* Li₂BaCd₂Ge₂ (R-3m): DFT (LDA) density of states within about 0.4 eV of the Fermi level 0.238 states/eV per atom